First-principles data

AlHCl4 (C2/c, no. 15) by r2SCAN+rVV10 => average QTAIM atomic volume of Al 4.2 Å^3, average QTAIM atomic volume of H 2.6 Å^3, average QTAIM atomic volume of Cl 28.7 Å^3